r2SCAN predicts that MgGaAlSe2STe (P1) has a ΔH_f of -0.98 eV per atom.
PBEsol gives Ti3Ru4Al (Pmmm) a ΔH_f of -0.76 eV per atom.
PBEsol gives BaPb5HfO8 (Immm) a ΔH_f of -1.74 eV per atom.
vdW-DF-C09 gives RhCu4Al5 (P4/m) (remark: doubtful: it includes the strain energy of another functional's geometry) a ΔH_f of -0.38 eV per atom.